DFT results

compound	space group	functional	remark	ΔH_mix relative to TiSi₂ (Cmcm) and TiAl₂ (Cmcm) [meV/atom]
TiAlSi	Pm	GGA-PBE	doubtful: it includes the strain energy of another functional's geometry	-26.09